DFT results

1. (110) intermetallic TaRu$_{2}$In surface (P4/mmm, tetragonal), 9.0 Å thick film: r2SCAN+rVV10 surface energy 2.44 J/m²
2. TaNb2C3 (P4/nmm), (100) surface, 7.9 Å film: optB88-vdW (remark: doubtful: it includes the strain energy of another functional's geometry) surface energy 3.48 J/m²
3. (11-20) SrAlSiH surface (P3m1, trigonal), 16.8 Å thick film: r2SCAN+D3(BJ) surface energy 1.16 J/m²
4. beryllium cadmium tin arsenide BeCdSn$_{2}$As$_{4}$ (I-4, tetragonal), (100) surface, 14.5 Å thick film: DFT (r2SCAN) surface energy 0.79 J/m²
5. Zr4ZnGa (P4/mcc), (101) surface, 8.2 Å film: MS-PBEl (remark: doubtful: it includes the strain energy of another functional's geometry) surface energy 1.68 J/m²
6. (110) ordered Hf$_{0.8}$Zr$_{0.2}$C surface (I4/m, tetragonal), 5.2 Å thick film: DFT (r2SCAN) surface energy 3.03 J/m²
7. (10-10) intermetallic Fe$_{2}$CoNi$_{3}$ surface (P-3m1, trigonal), 8.5 Å thick film: EAM (force field) surface energy 1.92 J/m²
8. rubidium rhenium bromide Rb$_{2}$ReBr$_{6}$ (Fm-3m, cubic), (111) surface, 12.1 Å thick film: revTPSS (remark: not the ground state; doubtful: it includes the strain energy of another functional's geometry) surface energy 0.04 J/m²
9. (100) InTeS surface (Cmcm, orthorhombic), 7.8 Å thick film: DFT-PBEsol surface energy 0.58 J/m²
10. (100) intermetallic Hf$_{2}$ZrNi surface (Pnma, orthorhombic), 8.8 Å thick film: DFT (r2SCAN) surface energy 1.97 J/m²
11. (100) intermetallic BaAg$_{3}$In surface (I4mm, tetragonal), 10.0 Å thick film: MACE-MPA-0 (machine-learned potential) surface energy 0.52 J/m²
12. (11-20) ordered In$_{0.5}$Al$_{0.5}$As surface (P3m1, trigonal), 4.1 Å thick film: DFT (r2SCAN) surface energy 0.52 J/m²
13. cobalt nickel zinc germanide CoNiZnGe (F-43m, cubic), (110) surface, 6.0 Å thick film: r2SCAN+rVV10 surface energy 1.63 J/m²
14. palladium gold bismuth antimonide Pd$_{3}$AuBi$_{6}$Sb$_{2}$ (R-3, rhombohedral), (0001) surface, 11.9 Å thick film: hybrid DFT (HSE06) (remark: doubtful: it includes the strain energy of another functional's geometry) surface energy 0.73 J/m²
15. (101) intermetallic TaNb$_{4}$Ga$_{3}$ surface (I4/mcm, tetragonal), 11.3 Å thick film: GAM (remark: doubtful: it includes the strain energy of another functional's geometry) surface energy 2.63 J/m²
16. (110) MnP-type palladium monogermanide surface, 7.6 Å thick film: PET-OMAD-S (machine-learned potential) surface energy 1.29 J/m²